Computed values

r2SCAN+rVV10 gives a full inhibitor layer of pyridine (bound by pyridine → pyridine*) on amorphous HfO2 with 6.7 OH per nm² (1.19 nm² cell, 1.7 molecules per nm²) (remark: one more molecule would fit; one patch of a glass that a learned potential made; this layer may not form) an average length of the N–Hf bonds anchoring the molecules to the surface of 2.47 Å, a mean Bader charge of the largest adsorbed fragment of a molecule of 0.04 e and a change in the cell's dipole moment from the uninhibited surface (positive if its positive end points outward) of 0.81 e Å.